Computed values

| formula | symmetry | system | functional | remark | result |
|---|---|---|---|---|---|
| In2Te2Se | I41md | CB electrons | r2SCAN + spin-orbit coupling | - | thermopower at 900 K for a doping level of 1e+18 cm⁻³ -680 uV/K; thermopower at 900 K for a doping level of 1e+19 cm⁻³ -483 uV/K; thermopower at 900 K for a doping level of 1e+20 cm⁻³ -289 uV/K; thermopower at 900 K for a doping level of 1e+21 cm⁻³ -114 uV/K |
| NiTeO4 | P21/c | temperature: 600 K | r2SCAN+U | - | third-order force as a percentage of the second-order force for classical thermal displacements 18; 100 × τ_4ph⁻¹/τ_total⁻¹ for heat-carrying modes 8; coherences' conductivity κC as a percentage of total lattice thermal conductivity 4 |
| Sb2S3 | P21/m | CB electrons | r2SCAN + spin-orbit coupling | The undoped crystal's own electrons and holes change the coefficient by 10 μV/K or more up to 10¹⁸ per cm³ at 900 K, and the second set's often at heavier doping and lower temperature too. Those values hang on the gap, and on giving electrons and holes the same relaxation time. r2SCAN usually makes a gap too narrow. HSE06 gives these bands a gap of 1.41 eV | thermopower at 900 K for a doping level of 1e+18 cm⁻³ -608 uV/K; thermopower at 900 K for a doping level of 1e+19 cm⁻³ -464 uV/K; thermopower at 900 K for a doping level of 1e+20 cm⁻³ -272 uV/K; thermopower at 900 K for a doping level of 1e+21 cm⁻³ -110 uV/K |
| ScInSe2 | R-3m | - | r2SCAN + spin-orbit coupling | The undoped crystal's own electrons and holes change the coefficient by 10 μV/K or more up to 10¹⁹ per cm³ at 600 K and up to 10¹⁹ at 900 K, and the second set's often at heavier doping and lower temperature too. Those values hang on the gap, and on giving electrons and holes the same relaxation time. r2SCAN usually makes a gap too narrow. HSE06 gives these bands a gap of 0.44 eV | intrinsic a-axis conductivity per unit relaxation time (σa/τ) at T = 300 K 0.020 ×10¹⁸ per Ω m s; intrinsic a-axis conductivity per unit relaxation time (σa/τ) at T = 600 K 0.53 ×10¹⁸ per Ω m s; intrinsic a-axis conductivity per unit relaxation time (σa/τ) at T = 900 K 1.9 ×10¹⁸ per Ω m s; ratio of c-axis electrical conductivity to relaxation time at 300 K without doping 0.048 ×10¹⁸ per Ω m s; ratio of c-axis electrical conductivity to relaxation time at 600 K without doping 1.3 ×10¹⁸ per Ω m s; ratio of c-axis electrical conductivity to relaxation time at 900 K without doping 4.6 ×10¹⁸ per Ω m s |
| Ga4Ba5Se10 | Fmm2 | - | r2SCAN+rVV10 and r2SCAN | - | elastic constant C44 28.2 GPa; elastic constant C55 19.1 GPa; elastic constant C66 30.0 GPa |
| Ca2Sb2O2Se3 | C2/m | p-type conduction | r2SCAN + spin-orbit coupling | The undoped crystal's own electrons and holes change the coefficient by 10 μV/K or more up to 10¹⁸ per cm³ at 600 K and up to 10¹⁹ at 900 K, and the second set's often at heavier doping and lower temperature too. Those values hang on the gap, and on giving electrons and holes the same relaxation time. r2SCAN usually makes a gap too narrow. HSE06 gives these bands a gap of 0.63 eV | thermopower at 600 K for a doping level of 1e+18 cm⁻³ 278 uV/K; thermopower at 600 K for a doping level of 1e+19 cm⁻³ 268 uV/K; thermopower at 600 K for a doping level of 1e+20 cm⁻³ 117 uV/K |
| InBiO3 | R3c | p-type conduction | HSE06 + spin-orbit coupling | - | thermopower at 900 K for a doping level of 1e+18 cm⁻³ 854 uV/K; thermopower at 900 K for a doping level of 1e+19 cm⁻³ 656 uV/K; thermopower at 900 K for a doping level of 1e+20 cm⁻³ 457 uV/K; thermopower at 900 K for a doping level of 1e+21 cm⁻³ 258 uV/K |
| Bi2InS4 | Pbam | - | DFT (r2SCAN) | - | atomic volume 25 Å^3/atom |
| φ-In2Ag | I4/mcm | - | DFT (r2SCAN) | - | phonon cutoff energy 21 meV |
| Al6AuPtLa2 | P4mm | - | PBEsol + spin-orbit coupling | - | resistivity temperature coefficient α at 300 K 0.37 % per K; resistivity ρ at T = 77 K 4.7 μΩ·cm; ρ_wire (8 nm, 300 K, best of three axes) 48 μΩ·cm; 300 K current-weighted mean free path of conduction electrons 7.6 nm; Drude momentum relaxation time at 300 K 12 fs; electron thermal conductivity ke at 300 K (WF law) 25 W/mK |
| AuAgSr2O4 | C2/m | - | DFT (r2SCAN) | - | phonon contribution to the Helmholtz free energy (T = 50 K) 47 meV per atom; phonon contribution to the Helmholtz free energy (T = 100 K) 43 meV per atom; phonon contribution to the Helmholtz free energy (T = 200 K) 28 meV per atom; phonon contribution to the Helmholtz free energy (T = 298 K) 3 meV per atom; phonon contribution to the Helmholtz free energy (T = 600 K) -112 meV per atom; phonon contribution to the Helmholtz free energy (T = 1000 K) -323 meV per atom |
| TiF3 | C2/c | - | r2SCAN+U | - | dω_max/dP -10.4 cm-1/GPa; Gruneisen parameter of the highest phonon mode -0.18; K 11 GPa |